{"formula": "monoclinic Ag1 O8 S2 Zn1", "sg": "C2/m, monoclinic", "xc": "r²SCAN", "remark": "has imaginary modes", "softest phonon mode frequency (negative if unstable) [cm-1]": -88}
{"formula": "Ag3SbF8", "sg": "C222", "xc": "r2SCAN+rVV10", "remark": "has imaginary modes", "softest phonon mode frequency (negative if unstable) [cm-1]": -49, "frequency of the highest phonon mode [cm-1]": 683, "frequency of the uppermost LO branch as q → 0 [cm-1]": 683}